We ran DFT (PBEsol) on Sn_6 on Ru(0001) with 1 ML of H in fcc hollows (unreacted adsorbed state) (remark: the same calculation in r2SCAN+rVV10 missed its lab check; a larger cell may hold a lower, longer shape; rests on an intact structure that is metastable against reacting with the surface) and found that its E(heaped or upright) − E(flat-lying) is 0.77 eV.